Calculated properties

Formula & Symmetry & Case & Functional & Remark & Formation energy [eV/atom] \\
\hline
Nb5 Pd1 & P4/mmm & - & OFR2 & - & -0.1 \\
In2 Ni1 Pd1 Pt2 Y2 & P3m1 & 2:2 superlattice & MACE-MPA-0 (machine-learned potential) & - & -0.8 \\
Ni1 Pt1 Ti6 & F4132 & 2:2 superlattice & r2SCAN & - & -0.4 \\
Pb1 Se2 Zn1 & - & isolated sheet & HSE06 & doubtful: it includes the strain energy of another functional's geometry & -0.5 \\
ordered Ta2.5Nb2.5Ru & P2/c & 2:2 superlattice & SCAN+rVV10 & doubtful: it includes the strain energy of another functional's geometry & -0.2 \\
Ba3PtPd4Au4 & P2 & 2 + 2 superlattice & MS1 & doubtful: it includes the strain energy of another functional's geometry & -0.6 \\
Ag1 Au1 Mg2 Y4 & P4/mmm & 1:1 superlattice & PET-OMat-S (machine-learned potential) & - & -0.3 \\
Bi1 Te1 U1 & P4/nmm & - & PBEsol & - & -0.3 \\